compound	symmetry	system	method	remark	result
oxygen vacancy in amorphous indium–gallium–zinc oxide (In:Ga:Zn atomic ratio 2:1:2)	-	mean over O sites bonded to 2 In + 1 Ga	DFT-r2SCAN	a learned potential made the glass; not checked against measurements	energy relative to the average O site (charge +2) 0.02 eV
MoO(NH3)Cl3(ad) → MoO(NH3)Cl2(ad) + Cl(ad) on β-Mo2N(001) (Mo/N-terminated)	-	-	rev-vdW-DF2	-	Mo-Cl distance in the transition state (breaking bond) 2.96 Å; magnitude of the transition state's imaginary frequency (rigid slab) 113 cm-1; net Bader charge on the adsorbate in the transition state -1.40 e; zero-point correction to the forward barrier -0.02 eV
gaseous SbH(OEt)	-	name: ethoxohydridoantimony	ωB97M-V//ωB97X-D3(BJ)	not checked against measurements	adiabatic ionization energy 7.61 eV
gas-phase dissociation Rh(EtCp)(cod) → Rh(cod) + EtCp	-	cod: 1,5-cyclooctadiene	ωB97M-V//ωB97X-D3(BJ)	not checked against measurements	bond dissociation energy at 0 K 3.95 eV
CH3CCHCCH2 adsorbed on Si-terminated NiSi2(111)	-	-	RPBE//rev-vdW-DF2	the same calculation in rev-vdW-DF2 missed its lab check	formation energy (against CH4(g) and H2(g)) 6.11 eV
interfacial Bi in the Cu(111)/Al2O3(0001) coincidence interface (alpha polymorph of Al2O3, O-terminated)	-	substituting for Cu 2.7 Å from the interface plane, one solute atom per 0.72 nm², matched at 13:4 surface cells, rotated by 13.9°, Al2O3 strained by -4.2% and -4.2%	DFT-r2SCAN	not checked against measurements; an idealized interface, with no sites tried inside the Al2O3; the host has moments that may be an artifact	segregation energy from a substitutional site in bulk Cu (negative if bound) -0.38 eV
4H-SiC	P63mc	As on Si's site next to C on Si's site, 4H polytype, charge +1, C1 symmetry, local vibrational mode: the highest of 6 found about its light atoms, mostly of atoms other than the defect's C, in a phonon gap	PBEsol at r2SCAN's lattice	its lab check passed, but had no case like this; the defect has a further local mode, which wasn't calculated	harmonic wavenumber 712 cm-1
the aqueous cleavage of the Si-C bond of SiF3-CH3 (a cluster model of a low-k organosilicate) by HF	-	2 further explicit waters, etchant at 1 mol/L, associative path	ωB97M-V/C-PCM//B3LYP-D4	this method missed its lab check	Gibbs energy barrier at 25 °C (largest rise from the reactants or any minimum reached first) 153.6 kJ/mol; log10 of the Eyring rate per bond in s⁻¹ (25 °C, 1 mol/L of etchant) -14.1
α-quartz SiO2	P3_221, trigonal	(Cu_i–B_Si) defect complex, charge +1, spin 1/2, about C1 symmetry, nucleus: O with 2 Si at 1.68 to 1.69 Å and 1 Cu at 1.93 Å, 1.93 Å from the atom with the most spin	r2SCAN on HSE06 geometries	in a test radical the isotropic part was over 25% off the all-electron value	isotropic ¹⁷O hyperfine coupling a -16.5 MHz; axial ¹⁷O hyperfine coupling b (A∥ = a + 2b) -7.37 MHz
bare Mo(110)	-	reaction MoOF4 → MoOF3* + F* at a full inhibitor layer of acetylacetone (enol) (bound by Hacac → C5H7O2* + ½ H2; 3.3 per nm²), 1.54 nm² cell, gas at 10 Pa	transition-state theory on r2SCAN+rVV10	not checked against measurements; each molecule is taken to wait as the bound ion; from a constrained structure, not a true saddle; other bonds change too; the adsorbed precursor is ionized, so this holds only at about one per cell; the top may be a constrained point on the way into the layer; with estimated vibrations	Arrhenius activation energy of the reaction from the adsorbed state (400 °C) 1.44 eV; log10 of the prefactor of the reaction from the adsorbed state in s⁻¹ (400 °C) 12.3; log10 of the rate constant of the reaction from the adsorbed state in s⁻¹ (400 °C) 1.5; log10 of the forward rate per site in s⁻¹, ignoring the reverse reaction (400 °C) -1.1
Ti(NH)Br(ads) → TiBr(ads) + NH(ads) on mixed-terminated (N/Ti) TiN(100)	-	-	optB88-vdW//rev-vdW-DF2	the same calculation in rev-vdW-DF2 missed its lab check; the saddle has no imaginary mode on a rigid slab	activation barrier from the adsorbed reactant 2.55 eV
H2* + O* → OH* + H* on the silicon-terminated (112) surface of tetragonal MoSi2	-	-	RPBE//rev-vdW-DF2	the surface itself rearranges	activation barrier from the separately adsorbed reactants 0.84 eV
SiCl2N(CH3)2* dissociation to SiClN(CH3)2* + Cl* on the NiSi(111) surface exposing both Ni and Si	-	-	harmonic transition-state theory on RPBE//rev-vdW-DF2	the surface itself rearranges	log10 of the backward rate constant in s⁻¹ (300 °C, per site at unit coverages) -0.6
melt-quenched amorphous InGaZnO4 (quench rate 270 K/ps)	-	O atom (bonded to 2 In, 1 Ga and 1 Zn; 3.86 Å from the defect) at interstitial H (charge +1; as a hydroxyl; nearest metals Zn at 2.3 Å, In at 2.5 Å, Zn at 2.8 Å, In at 2.9 Å and Zn at 3.1 Å)	DFT-r2SCAN	such values missed their lab check; a learned potential made the glass	quadrupole coupling C_Q of ¹⁷O 2.92 MHz; field-gradient asymmetry η 0.26
amorphous InGaZnO_x (In/Ga/Zn molar ratio 2/2/1)	-	O atom (bonded to 2 Ga and 1 Zn; 3.63 Å from the defect) at interstitial H (charge -1; as H on metal; nearest metals Ga at 1.6 Å, Ga at 2.4 Å, Zn at 2.5 Å, Zn at 3.0 Å and In at 3.5 Å)	DFT-r2SCAN	not checked against measurements; a learned potential made the glass; usually not the lowest form at this charge; includes a lasting rearrangement of the glass; without the cell's charged background, about 0.2 eV higher per unit of positive charge; with the core hole its sign may differ	initial-state O 1s binding-energy shift (relative to its element's mean in the defect-free film) -0.04 eV; initial-state O 1s binding-energy shift (relative to the same atom without the defect) 0.14 eV
bare Ru(0001)	-	reaction [C6H17N2Si]* + RuCp2 → C5H5* + [C6H17N2Si]Ru(C5H5)* (RuCp2 = bis(cyclopentadienyl)ruthenium) at a full inhibitor layer of bis(dimethylamino)dimethylsilane (bound by SiMe2(NMe2)2 → SiC6H17N2* + ½ H2; 1.9 per nm²), 1.57 nm² cell	r2SCAN+rVV10	not checked against measurements; an unconfirmed saddle	transition-state energy (relative to the separated reactants) 1.72 eV; activation barrier (from the adsorbed state) 2.50 eV